Task: estimate the r2SCAN+SOC result for Fe$_5$NiAl$_6$ (Cmmm).
Answer: hardness parameter κ 1.79, BH_max limit 10 kJ/m³ and spin magnetization μ₀M 0.23 T